Computed values

Calculations on Cl absorbed interstitially beneath the Si-terminated (10$\bar{1}$1) surface of hexagonal MoSi$_{2}$ (1.4 Cl atoms/nm², most stable site up to 2.15 Å deep) with rev-vdW-DF2 (remark: metastable, as a structure with a displaced host atom lies over 1 eV lower) yield a Δz of Cl from the topmost clean-surface atoms (positive outward) of -2.84 Å, a nearest-neighbor Cl–Si distance of 2.17 Å, a nearest-neighbor Cl–Mo distance of 2.29 Å and a Cl Bader charge of -0.98 e.

Calculations on atomic Cl on the TiN(100) surface (1.4 Cl atoms/nm², most stable site) with rev-vdW-DF2 yield a Δz of Cl from the topmost clean-surface atoms (positive outward) of 2.41 Å, a nearest-neighbor Cl–Ti distance of 2.36 Å and a Cl Bader charge of -0.65 e.

Calculations on the transition state of chlorine in-diffusion at the silicon-terminated IrSi(011) surface (axes b < a < c, 1.3 Cl atoms/nm², between its most stable site up to 2.15 Å deep and that 2.15 to 4.3 Å deep) with rev-vdW-DF2 (remark: a whole plane shifted sideways, so it may depend on the slab's size; the saddle leads to a state with a displaced host atom) yield a Δz of Cl from the topmost clean-surface atoms (positive outward) of -4.06 Å, a nearest-neighbor Cl–Si distance of 2.25 Å, a nearest-neighbor Cl–Ir distance of 2.34 Å and a Cl Bader charge of -0.57 e.